First-principles data

Formula	Case	Theory	Remark	log₁₀ of the net reaction rate per surface site (s⁻¹) at 150 °C, side reactions ignored	log₁₀ of the net reaction rate per surface site (s⁻¹) at 250 °C, side reactions ignored	log₁₀ of the net reaction rate per surface site (s⁻¹) at 350 °C, side reactions ignored
a-SiO2 with an OH site density of 4.1 sites/nm²	reaction O-H* + Ir(acac)3 → O-Ir(acac)2* + Hacac (Ir(acac)3 = tris(acetylacetonato)iridium) at a full inhibitor layer of (dimethylamino)trimethylsilane (bound by SiMe3(NMe2) + H* → SiC3H9* + C2H7N; 2.8 per nm²), 1.45 nm² periodic slab, gas held at 10 Pa	transition-state theory on ωB97M-V//r²SCAN+rVV10	not checked against measurements; crowded by its periodic images; from a constrained structure, not a true saddle; one patch of a glass that a learned potential made; the final products' energy is unknown; the slab has a lower form; with estimated vibrations	-43.9	-36.4	-31.3